Calculations on BaCaNb2O6 (space group P4/mmm) (-3% biaxial strain in (001), no Poisson relaxation) with WC yield a near-Fermi-level density of states (DOS, window half-width ≈ 0.2 eV) of 0.231 states/eV per atom.